DFT results

- Nb₂O₅ in No. 12: DFT-LDA (remark: doubtful: a label or description may not fit the structure that was computed) calculated smallest direct gap 2.717 eV [observed: Nb2O5 (orthorhombic, Pbam): band gap = 3.5 eV]